DFT results

| Compound | Space group | Theory | Magnetization M [μB per atom] |
|---|---|---|---|
| CdMn2P2O10 | No. 70 | r2SCAN | 0.40 |